Formula & Space group & Functional & Formation energy [eV/atom] \\
\hline
trigonal In2GaN3 & P-3m1, #164 & MACE-MPA-0 (machine-learned potential) & 0.19 \\